Computed values

Q: What does ωB97M-V//r²SCAN+rVV10 give for the reaction PH3 → PH2* + H* (with the H going to the surface's O) on amorphous HfO₂ film surface with an areal OH density of 6.7/nm² (1.19 nm² cell) (remark: not checked against measurements; one patch of a glass that a learned potential made; other bonds change too)?
A: The reaction energy before product desorption, relative to the separated reactants, with the surface annealed is 0.04 eV.

Q: What does optB88-vdW//r²SCAN+rVV10 give for the reaction O-H* + SiMe(NMe2)3 → O-SiMe(NMe2)2* + HNMe2 (SiMe(NMe2)3 = tris(dimethylamino)(methyl)silane) on amorphous Al2O3 with 7.2 OH per nm² (1.11 nm² cell) (remark: not checked against measurements; one patch of a glass that a learned potential made; the gaseous product is hardly bound there; the slab has a lower form)?
A: The energy of the adsorbed products relative to the separated reactants is -0.59 eV.

Q: What does optB88-vdW//r²SCAN+rVV10 give for the reaction O-H* + HfCl4 → O-HfCl3* + HCl at a full inhibitor layer of (dimethylamino)trimethylsilane (bound by SiMe3(NMe2) + H* → SiC3H9* + C2H7N; 2.5 per nm²), less one molecule per cell, on amorphous Si2N2O with 1.7 NH2, 3.4 OH and 3.4 NH per nm² (1.18 nm² cell) (remark: not checked against measurements; its edge-sharing tetrahedra may be unusually reactive; one patch of a glass that a learned potential made; the slab has a lower form)?
A: The energy of the adsorbed products relative to the separated reactants is -0.57 eV and the ΔE, separated reactants → separated products is -0.42 eV.

Q: What does r²SCAN+rVV10//rev-vdW-DF2 give for CHC(ads) → C2(ads) + H(ads) on the Ru(10-11) surface (remark: not checked against measurements)?
A: The ΔE_rxn (species adsorbed separately) is 0.31 eV.